According to HSE06 hybrid DFT, a Si dangling bond back-bonded to three O atoms near the Si(001)/SiO<sub>2</sub> interface, model 4 (3.3 Å into the amorphous SiO2 from interface 1, total charge 0, reaction: Si• + H2O → Si-OH + H) (remark: one path at one site in one model; the bonds that change differ from those named; a higher saddle may be missing; only one step of a longer route, starting from an intermediate; not checked against measurements) has a reverse barrier of 0.75 eV.

According to ωB97M-V//r2SCAN+rVV10, the etch step *TiF + *O + HF(g) + HF(g) → *TiF-F + *O-H + HF(g) (HF splitting its H-F bond over TiF and O, with a second HF as the proton's relay) on fluorinated anatase TiO<sub>2</sub> (001) surface bearing 4.7 terminal F/nm² (1.28 nm² cell) (remark: not checked against measurements; a higher saddle may lie on the way; the saddle covers only a later part of the step; the saddle covers only part of the step) has a reverse barrier (from an intermediate) of 0.88 eV.

According to HSE06-D3(BJ)//r2SCAN+rVV10, the ligand transfer F* + Al(CH3)3 → CH3* + AlF(CH3)2, which hands CH3 to a top In atom (originally bonded to 3 O and 3 F; already with 2 CH3 in place of as many F; already 2.7 Å from its original site) on fluorinated (111) facet of bixbyite In<sub>2</sub>O<sub>3</sub> carrying 3.4 F per square nanometre (1.78 nm² cell) (remark: r2SCAN+rVV10 missed its lab check on barriers; a higher saddle may lie on the way; other bonds change too) has a reverse barrier (from the adsorbed products) of 2.42 eV.

According to rev-vdW-DF2//r2SCAN+rVV10, the etch step (*Ge)GeF3 + H(g) → *Ge• + GeHF3(g) (H• breaking the last Ge-Ge back bond; once the site has reacted with 2 F2) on Ge(110) with one F on each top Ge atom (1.36 nm² cell) (remark: r2SCAN+rVV10 missed its lab check on barriers; a barrierless path may exist; other bonds change too; semilocal DFT tends to lower or remove radicals' barriers) has a reverse barrier (from the adsorbed products) of 2.71 eV and an overall barrier (largest rise from any state to a later one, desorption included) of 0.47 eV.